Within r²SCAN+rVV10, the band of the Mo-O stretch of O bonded to Mo (the higher in wavenumber of 2 such; one mode per cell) at the reacting site after the step O-SiMe3* + MoO2Cl2 → O-MoO2Cl* + SiMe3Cl (earlier: SiMe3(NMe2) binds at O-H and loses NMe2 as HNMe2) on (101) surface of α-cristobalite SiO2 with 4.9 Q³ silanols/nm² (1.6 nm² cell) (remark: not checked against measurements; the product may have lower forms) is found to have an out-of-plane IR intensity per cell of 360 km/mol.